DFT results

At the r2SCAN+rVV10 level, the orthorhombic CaZrO₃(010)/fcc Pt(100) interface (remark: an idealized interface; this method failed its lab check) shows an inverse interfacial capacitance density at fixed ionic positions of -2.0 m²/F and an extra SiO₂-equivalent thickness with electronic screening only of -0.7 Å. At the DFT (r2SCAN) level, GaN covered by a-MgSiO₃ (remark: a learned potential made the glass) shows a gate insulator density ρ_ins of 2.592 g cm⁻³ and an electronic contribution to the insulator's dielectric constant of 2.401. According to r2SCAN with HSE06 band edges, the crystalline TiC–a-HfSiO₄ interface, with 2 interfacial O atoms per nm² (remark: a learned potential made the glass; doubtful) has a p-SBH of 4.881 eV. According to r2SCAN+rVV10, Pnma PtSi(100) on Fdd2 Ba3P4(010) has a shortest nearest-neighbor distance across the interface of 2.20 Å and a dipole potential step across the interface of 1.87 eV. According to r2SCAN+rVV10, the rhombohedral Zr₃O(101̄1)/tetragonal Zr₂Si(211) interface has a work of separation of 3.05 J/m², a shortest nearest-neighbor distance across the interface of 2.08 Å and a Φ(Zr₃O) − Φ(Zr₂Si) of -0.34 eV. According to r2SCAN with HSE06 band edges, Ta3Sn on 6H-SiC(000-1) (remark: this method failed its lab check) has an n-SBH of 1.44 eV and a p-SBH of 1.47 eV. According to r2SCAN+rVV10 with dielectric-dependent hybrid r2SCAN band edges, a tetragonal AgGaSe₂(101)/tetragonal CdSnP₂(101) stack (remark: this method missed its lab check) has a valence-band offset (AgGaSe₂ minus CdSnP₂) of -0.23 eV and a conduction-band offset (AgGaSe₂ minus CdSnP₂) of 0.08 eV. According to hybrid DFT (HSE06), a cubic AlP(110)/cubic GaP(110) stack (remark: this method missed its lab check) has a conduction-band offset (AlP minus GaP) of -0.53 eV. According to HSE06+SOC, AlAs/GaAs0.9375P0.0625 on AlAs(001) has a conduction-band offset (GaAs₀.₉₃₇₅P₀.₀₆₂₅ minus AlAs) of -0.086 eV, a valence-band offset (AlAs minus GaAs₀.₉₃₇₅P₀.₀₆₂₅) of -0.588 eV, a calculated bandgap of AlAs of 1.992 eV and a calculated bandgap of GaAs₀.₉₃₇₅P₀.₀₆₂₅ of 1.318 eV. At the r2SCAN+rVV10 level, the antiperovskite Sr₃BiN(110)/orthorhombic Sb₂S₃(101) interface shows a work of separation of 0.68 J/m², a shortest nearest-neighbor distance across the interface of 2.96 Å and a dipole potential step across the interface of -2.39 eV. At the HSE06+SOC level, Al0.375Ga0.625As/In0.375Al0.25Ga0.375P on GaAs(001) shows a conduction-band offset (In₀.₃₇₅Al₀.₂₅Ga₀.₃₇₅P minus Al₀.₃₇₅Ga₀.₆₂₅As) of -0.069 eV, a valence-band offset (Al₀.₃₇₅Ga₀.₆₂₅As minus In₀.₃₇₅Al₀.₂₅Ga₀.₃₇₅P) of 0.376 eV, a calculated bandgap of Al₀.₃₇₅Ga₀.₆₂₅As of 1.812 eV and a calculated bandgap of In₀.₃₇₅Al₀.₂₅Ga₀.₃₇₅P of 2.119 eV. According to DFT (r2SCAN), a V₄As₃/CdSe(0001) stack has an interface energy of 0.74 J/m². At the r2SCAN+rVV10 level, the cubic CaF₂(110)/ML MoS₂ interface (remark: an idealized interface; this method failed its lab check) shows an ion-relaxed inverse interfacial capacitance C_i⁻¹ of 8.0 m²/F and a relaxed-ion interfacial contribution to the equivalent oxide thickness of 2.8 Å. According to r2SCAN+rVV10, the WC-type MoP(0001)/orthorhombic CoGe₂(201) interface has a work of separation of 4.25 J/m², a shortest nearest-neighbor distance across the interface of 2.48 Å and a Φ(MoP) − Φ(CoGe₂) of -0.58 eV. At the r2SCAN+rVV10 with HSE06 band edges level, Fm-3m Co2MnSi(110) on Fddd Sc2Te3(001) (remark: this method failed a lab check: a barrier's change between two metals on one substrate) shows an n-SBH of 0.11 eV and a p-SBH of 0.22 eV. According to r2SCAN with HSE06 band edges, Co3Fe on amorphous Al2O3 (remark: a learned potential made the glass; doubtful) has a p-SBH of 3.936 eV.